MgZrN2 (space group R-3m), at 5 GPa; DFT-PBEsol; zero-frequency electronic refractive index (directional average) 2.982
Mg2Cd2Hg2Te5S (space group C2, monoclinic); DFT-PBEsol; crystallographic density Dx 5.809 g/cc; mean nearest-neighbor separation 2.676 Å; cell parameter a 6.387 Å; length of lattice vector b 18.84 Å; lattice constant c 6.387 Å; cell angle beta (conventional cell) 90.20 deg
CaCu2GaSi (space group I4mm, tetragonal); DFT (LDA); density of states N(E) averaged over approximately EF ± 0.2 eV 0.407 states/eV per atom
TiTa2Nb3 (space group P4/mmm, tetragonal); DFT-PBEsol; heat of formation 0.03 eV/atom